GGA-PBEsol run on CuAgBr2 in No. 160 finished: electron effective mass m* = 0.12 mₑ
MACE-MPA-0 (machine-learned potential) run on Mg2CdZnO4 in No. 99 finished: shear modulus (VRH average) = 47.79 GPa, polycrystalline Young's modulus (Hill) = 126.6 GPa, elastic stiffness c11 = 267.7 GPa, elastic stiffness c12 = 79.56 GPa, elastic stiffness c13 = 109.6 GPa, elastic stiffness c33 = 103.8 GPa
rev-vdW-DF2 run on MnBi2Se4 in No. 166 finished: formation energy per atom = -0.35 eV/atom
GGA-PBEsol run on ScLuO3 in P3m1, -2% uniaxial strain along [1-100] finished: unit-cell edge length a = 3.418 Å, unit cell dimension c = 5.607 Å, mass per unit volume = 7.696 g/cm3, mean NN distance = 2.124 Å, shortest Sc–X distance (X in the first shell) = 2.041 Å, longest Sc bond length in the first coordination shell = 2.101 Å